First-principles data

compound  space group  method  remark  net magnetic moment [μB per atom]  experimental value
Te2Se  P63mc  vdW-DF-cx  -  0.00  -
ZrAl2Ge  I-4m2  r2SCAN  -  0.00  -
CaPbZn  P63/mmc  r2SCAN  -  0.00  -
CuMn5Te8  F-43m  r²SCAN+rVV10  -  1.43  -
FeNi5  C2/m  r2SCAN  -  1.08  -
CoIr3  I4/mmm  PBEsol  -  0.00  -
As2Ge2Zr5  Cmce  PBEsol  -  0.00  -
Mn3(SeO3)4  P-1  r²SCAN+U+rVV10  the magnetic order is undecided  0.68  -
L21 Co2ScSn  -  r2SCAN  -  0.00  saturation moment per atom = 0.255 μB (at 4.2 or 5 K)
BaMo2O9Se  P21  r2SCAN  -  0.00  -
elpasolite (dipotassium sodium hexafluoroaluminate)  -  r2SCAN  -  0.00  -
lithium tetracyanoborate  P-43m  HSE06  -  0.00  -